Computed values

[MACE-MPA-0 (machine-learned potential)] cubic Ca4Cu [Pm-3m, #221]: bulk modulus = 21 GPa
[DFT-PBEsol] tetragonal InN3ScY [I4mm, #107]: minimum optical phonon frequency ω_min at the Γ point (imaginary modes negative) = 107.8 cm^-1